## Al2AsP (P-4m2)
PBE results
remark: doubtful: it includes the strain energy of another functional's geometry
mixing enthalpy with respect to F-43m AlAs and F-43m AlP: 7.641 meV atom⁻¹